* RuNi2Cu (space group P-6m2, no. 187), +0.5% biaxial strain in the (11-20) plane: HSE03 calculated bandgap 0.00 eV
* CsRbNaAlH6 (space group F-43m, no. 216), -0.5% biaxial strain in the (001) plane: AM05 calculated bandgap 2.06 eV